Simulation summary

Q: What does QSGW give for InAl2As2Bi (P3m1) (constrained to the InAl2As2Sb lattice)?
A: The calculated direct gap Eg,dir is 0.893 eV.

Task: estimate the DFT (LDA) result for ScLaSe2 (P4/mmm) (constrained to the YScSe2 lattice).
Answer: density of electronic states g(E) within roughly 0.2 eV on either side of the Fermi level 0.573 states/eV per atom and Fermi-surface average of vF 6.362 10⁵ m/s

Q: What does DFT (LDA) give for ordered InTeBr0.5I0.5 (Cm)?
A: The average volume per atom is 35.0 A^3/atom.

Q: What does DFT-r2SCAN give for CaB2TiO6 (R-3c) (remark: doubtful)?
A: The electron effective mass m* is 4.22 m₀.